DFT results

Q: What does r²SCAN on HSE06 geometries give for N-site As (As<sub>N</sub>) in β-silicon nitride (charge -1, spin 1/2, on the N site with 3 Si at a mean 1.74 Å, about C1 symmetry, nucleus: N with 3 Si at 1.70 to 1.77 Å, 1.77 Å from the atom with the most spin) (remark: this charge is never the stable one)?
A: The C<sub>Q</sub>(¹⁴N) is -2.33 MHz and the atomic spin population (Voronoi partitioning) is 0.056 electrons.